With G0W0+BSE, we obtain for As1 Cs1 O3 (Pmmn) a binding energy Eb of the lowest-energy direct exciton of 2.262 eV, a first bright exciton energy EX of 4.858 eV and a n_BSE(589 nm) of 1.670.
With DFT-HSE06, we obtain for elemental silicon (P-62m) (remark: doubtful: differences from other cells or methods may come from unequal k-meshes, smearings or other settings) a DOS near EF (about ±0.2 eV) of 0.378 states/eV per atom.
Calculations on L12 TaRh₃ (under uniaxial strain of -2.4% in the [001] direction) with DFT (LDA) (remark: without LO-TO splitting) yield a highest-frequency Γ mode without LO–TO splitting of 240 cm^-1.
With PBEsol on HSE06 bands + spin-orbit coupling, we obtain for Al1 In1 N4 Sc2 (C2/m) (under uniaxial strain of -1.6% in the [100] direction) an isotropic average of the electron mobility at T = 300 K of 159.0 cm² V⁻¹ s⁻¹, a longitudinal electron mobility (parallel to stress, 300 K) of 137.9 cm² V⁻¹ s⁻¹, a mean transverse electron mobility (⊥ to the loading axis, 300 K) of 169.5 cm² V⁻¹ s⁻¹ and a hole mobility along the stress direction at 300 K of 168.0 cm² V⁻¹ s⁻¹.
Calculations on As8 Cd3 Zn1 (P-3m1) with r²SCAN+rVV10 yield a DOS near EF (about ±0.4 eV) of 0.360 states/eV per atom.
Calculations on β1-Cu3Al (Fm-3m) with PET-OMAD-S (machine-learned potential) yield an average volume per atom of 12.0 Å³/atom.
With PET-MAD-S 1.6 (machine-learned potential), we obtain for Ge5 Sb8 Si1 (Cc) an enthalpy of formation of 0.25 eV per atom.
With PBEsol+D3(BJ), we obtain for Cd1 F6 Sn1 (P312) an enthalpy of formation of -2.38 eV per atom.
Calculations on Hf6AuSn (Pm-3) with PET-OMat-S (machine-learned potential) yield a Poisson's ratio (Hill) of 0.261, a longitudinal wave speed cL in a polycrystal of 3.929 km/s, a transverse elastic wave velocity in the polycrystal of 2.234 km/s and a Debye characteristic temperature from elastic data of 267.7 K.
With r²SCAN+rVV10, we obtain for O9 Pb1 Ti4 (C2) a theoretical bandgap energy of 3.12 eV.
Calculations on Ge2 Nb1 Ta2 Zr1 (I4mm) with DFT-r2SCAN yield a density of 10.66 g/cm³, a ⟨dNN⟩ of 2.737 Å, a cell parameter a of 3.841 Å, a cell length c of 14.61 Å and a mean Nb-site bond distance (CN = 5) of 2.771 Å.
Calculations on ScCoIr2B2 (Cccm) (-1% biaxial strain in the (010) plane) with PET-OMat-S (machine-learned potential) (remark: without LO-TO splitting) yield a highest-frequency Γ mode without LO–TO splitting of 823 cm^-1.